Calculated properties

DD-PBE0 on HSE06 geometries run on m-O2Zr, H_{i}-Al_{Zr} complex, charge +1, spin 1/2, about C1 symmetry, nucleus: H with 1 O at 0.97 Å, part of the defect, 3.08 Å from the atom with the most spin (remark: a lower, rearranged state exists) finished: isotropic component of the ¹H hyperfine tensor = -0.72 MHz, ¹H anisotropic hyperfine constant b (A∥ = a + 2b) = 2.15 MHz, net spin within the atom's Voronoi cell = 0.000 electrons